DFT results

Calculations on HgAl2SnO6 (No. 148) with DFT (PBEsol) yield a hole conductivity effective mass (directional harmonic mean) of 2.310 m_0, an elastic constant C11 of 288.2 GPa, an elastic constant C12 of 93.82 GPa, an elastic constant C13 of 52.75 GPa, an elastic constant C33 of 179.5 GPa and an elastic constant C44 of -1.71 GPa.

Calculations on ordered Cd0.25Hg0.75S0.5Se0.5 (No. 38) with hybrid DFT (HSE06) yield a hole conductivity effective mass (directional harmonic mean) of 0.117 m_0.

Calculations on Cs2In2As2O (No. 12) with MS-PBEl (remark: doubtful) yield a hole conductivity effective mass (directional harmonic mean) of 0.492 m_0.

Calculations on Ba2Sc2O2Te3 (No. 12) with vdW-DF2 yield a hole conductivity effective mass (directional harmonic mean) of 0.356 m_0.

With DFT (LDA), we obtain for a sheet of ordered In0.75Ga0.25Se (No. 8) (thickness 1 layer) (remark: doubtful) a hole conductivity effective mass (directional harmonic mean) of 5.648 m_0.

Calculations on Sc2Ga3AlN6 (No. 65) with DFT (PBEsol) yield a hole conductivity effective mass (directional harmonic mean) of 0.365 m_0, a modulus of rigidity (Hill average) of 144.0 GPa, a Young's modulus E in the Hill approximation of 354.2 GPa, a Poisson's ratio ν_H in the Hill approximation of 0.230 and a polycrystalline longitudinal sound velocity of 8.493 km s⁻¹.

Calculations on BaSeAs2O8 (No. 12) with BLYP+D3 (remark: doubtful) yield a hole conductivity effective mass (directional harmonic mean) of 2.155 m_0.

Calculations on CoAsO4 (No. 12) with rVV10+U (remark: doubtful) yield a hole conductivity effective mass (directional harmonic mean) of 2.939 m_0.

Calculations on a sheet of P2S3 (No. 31) (thickness 1 layer) with r2SCAN+D3(BJ) (remark: doubtful) yield a hole conductivity effective mass (directional harmonic mean) of 1.557 m_0.

With DFT (PBEsol), we obtain for NaAuBr2 (No. 166) (remark: doubtful) a hole conductivity effective mass (directional harmonic mean) of 1.598 m_0.

Calculations on Ru2SbAsS2 (No. 4) with AK13 (remark: doubtful) yield a hole conductivity effective mass (directional harmonic mean) of 1.066 m_0.

Calculations on a sheet of BiSeBr (No. 156) (4 ML) with DFT (LDA) yield a hole conductivity effective mass (directional harmonic mean) of 1.515 m_0.